DFT results

| compound | symmetry | functional | lowest q = 0 optical phonon frequency ν_opt (minus sign if imaginary) [cm^-1] |
|---|---|---|---|
| Y2Pd5Si2 | P4/mmm, no. 123 | SevenNet-l3i5 (machine-learned potential) | 71.77 |
| BaSrRhSn | R3m, no. 160 | PET-OMat-S (machine-learned potential) | 53.53 |
| Ni2AuAgSn4 | P2/m, no. 10 | PET-OMat-S (machine-learned potential) | 52.37 |
| Ta2Mo5 | I4/mmm, no. 139 | EAM (force field) | 74.09 |